| Formula | Space group | System | Theory | Maximum local spin moment [μB] |
|---|---|---|---|---|
| NiAg | R-3m | - | PBE | 0.220 |
| WMo3Se2Te6 | P3m1 | Sb incorporated on the W sublattice, 1 of 4 replaced | LDA | 0.151 |